Calculated properties

monoclinic Cl₄F₂NpRb₂ (space group C2/m); r2SCAN+rVV10; electron mass (along b): 3.9 m_e
orthorhombic As₂Cs₂In₂O₇ (space group Imm2); r2SCAN meta-GGA; electron mass (along b): 1.0 m_e; electron mass (along c): 1.2 m_e; electron mass (along a): 1.4 m_e
monoclinic Cl₅PuV (space group P2₁/m); r2SCAN+U+rVV10; electron mass (along b): 10 m_e
Ba2CaAg2CuF14 (space group C2/c); r2SCAN meta-GGA; electron mass (along b): 18 m_e